Calculated properties

HSE06+D3(BJ) gives a neutral As vacancy in TeAsI (P21/m) (24-atom cell) (remark: doubtful) a total spin magnetic moment of the cell of 0.000 μB and a largest local magnetic moment (spin contribution) of 0.004 μB.
SCAN+rVV10 predicts that a Br substitutional on O in tetragonal YVO4 (yttrium vanadate) (I41/amd, no. 141) (1 of 24 replaced) has a total spin magnetic moment of the cell of 1.001 μB and a largest local magnetic moment (spin contribution) of 0.889 μB.
r2SCAN gives a Pb substitutional on Ta in trirutile VTa2O6 (1 of 8 replaced) (remark: not the ground state) a total spin magnetic moment of the cell of 8.999 μB and a largest local magnetic moment (spin contribution) of 2.140 μB.
HSE06 predicts that a Sc substitutional on Ti (site 3 of 3) in monoclinic lead titanium oxide PbTi3O7 (P21/m, no. 11) (1 of 12 replaced) (remark: doubtful) has a total spin magnetic moment of the cell of 0.000 μB and a largest local magnetic moment (spin contribution) of 0.000 μB.